r²SCAN predicts that ScTiO (space group P4/nmm) has a density of 4.51 g cm⁻³, a signed distance to the hull of all other phases (positive above) of 29 meV atom⁻¹, a cohesive energy E<sub>c</sub> of 5.97 eV per atom and a DOS at the Fermi level of 0.61 per eV per atom.
r²SCAN predicts that Sc4SbS3 (space group P63/mmc) has a density of 4.26 g cm⁻³, a signed distance to the hull of all other phases (positive above) of 38 meV atom⁻¹, a cohesive energy E<sub>c</sub> of 5.28 eV per atom and a DOS at the Fermi level of 0.55 per eV per atom.
r²SCAN gives antifluorite dimagnesium germanide (space group Fm-3m) a density of 3.12 g cm⁻³, a signed distance to the hull of all other phases (positive above) of -101 meV atom⁻¹ and a cohesive energy E<sub>c</sub> of 2.79 eV per atom. Experimentally, it has a density of 3.09 g/cm³ (298 K).
GGA-PBEsol predicts that Ta6AlSb (space group Pm-3) has a density of 14.57 g cm⁻³, a signed distance to the hull of all other phases (positive above) of 46 meV atom⁻¹ and a DOS at the Fermi level of 1.42 per eV per atom.
r²SCAN+rVV10 gives cadmium diarsenide (space group I4<sub>1</sub>22) a density of 5.83 g cm⁻³, a signed distance to the hull of all other phases (positive above) of -25 meV atom⁻¹ and a cohesive energy E<sub>c</sub> of 2.62 eV per atom. When it is measured, the density is 5.88 g/cm³ (tetragonal).
r²SCAN predicts that Ni<sub>3</sub>Co<sub>3</sub>Fe (space group P6<sub>3</sub>/m) has a density of 9.05 g cm⁻³, a signed distance to the hull of all other phases (positive above) of 30 meV atom⁻¹, a cohesive energy E<sub>c</sub> of 4.74 eV per atom and a DOS at the Fermi level of 0.58 per eV per atom.
r²SCAN gives ZrPtSn (space group F-43m) a density of 10.36 g cm⁻³, a signed distance to the hull of all other phases (positive above) of -266 meV atom⁻¹ and a cohesive energy E<sub>c</sub> of 6.00 eV per atom.
r²SCAN gives Mn<sub>4</sub>Zr<sub>2</sub>P<sub>3</sub> (space group P-62m) a density of 6.56 g cm⁻³, a signed distance to the hull of all other phases (positive above) of 26 meV atom⁻¹, a cohesive energy E<sub>c</sub> of 4.73 eV per atom and a DOS at the Fermi level of 0.44 per eV per atom.
r²SCAN gives Zn<sub>3</sub>NaKO<sub>4</sub> (space group Cm) a density of 4.45 g cm⁻³, a signed distance to the hull of all other phases (positive above) of 7 meV atom⁻¹ and a cohesive energy E<sub>c</sub> of 3.55 eV per atom.
r²SCAN predicts that AlZn<sub>2</sub>Ag (space group R-3m) has a density of 7.12 g cm⁻³, a signed distance to the hull of all other phases (positive above) of 38 meV atom⁻¹, a cohesive energy E<sub>c</sub> of 2.35 eV per atom and a DOS at the Fermi level of 0.26 per eV per atom.
r²SCAN+rVV10 gives La<sub>2</sub>PbBr<sub>2</sub> (space group P-3m1) a density of 6.08 g cm⁻³, a signed distance to the hull of all other phases (positive above) of 9 meV atom⁻¹ and a cohesive energy E<sub>c</sub> of 4.50 eV per atom.
r²SCAN predicts that GaCoMnV (space group P-43m) has a density of 7.92 g cm⁻³, a signed distance to the hull of all other phases (positive above) of 53 meV atom⁻¹, a cohesive energy E<sub>c</sub> of 4.13 eV per atom and a DOS at the Fermi level of 0.52 per eV per atom.
r²SCAN+rVV10 gives NbCoTe<sub>2</sub> (space group P2<sub>1</sub>/c) a density of 7.39 g cm⁻³, a signed distance to the hull of all other phases (positive above) of 76 meV atom⁻¹, a cohesive energy E<sub>c</sub> of 4.53 eV per atom and a DOS at the Fermi level of 0.45 per eV per atom.
r²SCAN gives Zn<sub>2</sub>Ca<sub>6</sub>N (space group Fm-3m) a density of 2.61 g cm⁻³, a signed distance to the hull of all other phases (positive above) of 33 meV atom⁻¹, a cohesive energy E<sub>c</sub> of 2.63 eV per atom and a DOS at the Fermi level of 0.60 per eV per atom.
r²SCAN gives fcc Fe<sub>23</sub>B<sub>6</sub> a density of 7.39 g cm⁻³, a signed distance to the hull of all other phases (positive above) of 33 meV atom⁻¹, a cohesive energy E<sub>c</sub> of 5.10 eV per atom and a DOS at the Fermi level of 0.51 per eV per atom. As measured, it has a density of 7.38 g/cm³ (cubic).
r²SCAN gives Mg<sub>2</sub>TeSe (space group R3m) a density of 3.54 g cm⁻³, a signed distance to the hull of all other phases (positive above) of 30 meV atom⁻¹ and a cohesive energy E<sub>c</sub> of 3.29 eV per atom.
r²SCAN+U predicts that Ba3FeO5 (space group Pnma) has a density of 5.76 g cm⁻³ and a signed distance to the hull of all other phases (positive above) of 22 meV atom⁻¹.
r²SCAN gives SmFe2H6 (space group P6/mmm) a density of 6.08 g cm⁻³, a signed distance to the hull of all other phases (positive above) of -11 meV atom⁻¹ and a DOS at the Fermi level of 0.12 per eV per atom.
r²SCAN gives MgNi2-type Fe<sub>2</sub>Zr a density of 7.50 g cm⁻³, a signed distance to the hull of all other phases (positive above) of -79 meV atom⁻¹, a cohesive energy E<sub>c</sub> of 5.20 eV per atom and a DOS at the Fermi level of 0.61 per eV per atom. Experimentally, Fe2Zr (C15 Laves, Fd-3m) has a density of 7614 kg/m³ (polycrystal, theoretical density from lattice constant, XRD).
GGA-PBEsol predicts that PbTi<sub>2</sub>C (space group P6<sub>3</sub>/mmc) has a density of 8.59 g cm⁻³, a signed distance to the hull of all other phases (positive above) of -42 meV atom⁻¹ and a DOS at the Fermi level of 0.52 per eV per atom. Experiment gives PbTi2C (P63/mmc) a density of 8.55 g/cm³ (theoretical density from lattice parameters).
r²SCAN gives Ba<sub>3</sub>Sb<sub>2</sub>O<sub>6</sub> (space group P-1) a density of 5.57 g cm⁻³, a signed distance to the hull of all other phases (positive above) of -35 meV atom⁻¹ and a cohesive energy E<sub>c</sub> of 4.97 eV per atom.
r²SCAN+rVV10 gives Ni<sub>2</sub>ZrSrAs<sub>2</sub> (space group P6<sub>3</sub>/mmc) a density of 6.74 g cm⁻³, a signed distance to the hull of all other phases (positive above) of -3 meV atom⁻¹, a cohesive energy E<sub>c</sub> of 4.94 eV per atom and a DOS at the Fermi level of 0.34 per eV per atom.
r²SCAN gives Zn<sub>4</sub>AuRh<sub>3</sub> (space group Pmmm) a density of 11.56 g cm⁻³, a signed distance to the hull of all other phases (positive above) of 7 meV atom⁻¹, a cohesive energy E<sub>c</sub> of 3.64 eV per atom and a DOS at the Fermi level of 0.29 per eV per atom.
r²SCAN+rVV10 predicts that Ag<sub>3</sub>SbO<sub>4</sub> (space group P4<sub>1</sub>22) has a density of 7.72 g cm⁻³, a signed distance to the hull of all other phases (positive above) of 5 meV atom⁻¹ and a cohesive energy E<sub>c</sub> of 3.77 eV per atom.